Calculated properties

RuAl in Pm-3m, free-standing 3.13 nm thick (100) film, 21 atomic layers, both faces Al-terminated, 300 K, current along [010]; r2SCAN (remark: not checked against measurements); ballistic conductance divided by width (Gb/W): 44.0 G₀/nm; Sharvin conductance per unit area: 1.09 ×10¹⁵ S/m²; ballistic conductance per unit area relative to bulk: 0.860; conductivity relative to bulk at the same constant relaxation time: 0.827